DFT results

1. KWO(P2O7) [P2_1/c, no. 14]: r²SCAN+U slope of Eg versus pressure 61.5 meV/GPa, calculated dE_g/d ln V -2.31 eV, calculated logarithmic volume derivative of the minimum direct bandgap -1.78 eV, fractional change in magnetic moment per fractional change in volume 0.03, incompressibility K 37.5 GPa
2. C12H10Dy2O16 [P-1]: r²SCAN+rVV10 E_form -1.29 eV/atom